When ordered AlP0.5Sb0.5 (I-42d) is calculated with DFT (PBEsol), the heat of formation is -0.32 eV atom⁻¹. We ran vdW-DF3-opt1 on strontium incorporated on the titanium sublattice (site 2 of 2) in D024 TiPt3 (P6_3/mmc) (sublattice concentration 1/12) and found that its density of states N(E) averaged over approximately EF ± 0.4 eV is 0.491 states/eV per atom. We ran DFT (PBEsol) on MgAgF4 (P21/c) and found that its heat of formation is -2.27 eV atom⁻¹. When tungsten incorporated on the titanium sublattice in TiNb2Ga4 (I4/mmm) (sublattice concentration 1/4) is calculated with r2SCAN+D3(BJ), the substitution energy is 2.66 eV. We ran rev-vdW-DF2 on NbW3S8 (Pm) and found that its density of states N(E) averaged over approximately EF ± 0.4 eV is 0.274 states/eV per atom. When AlIn3O4 (Amm2) is calculated with SG4 (remark: doubtful), the direction-averaged hole mass mh (harmonic mean) is 0.312 m_0. We ran hybrid DFT (HSE06) on ordered BaSe0.8Te0.2 (Immm) and found that its calculated VBM–CBM gap is 2.58 eV. When the VMo(110) surface (Fd-3m) (film 4.3 angstroms in thickness) is calculated with hybrid DFT (HSE06), the work function is 4.60 eV.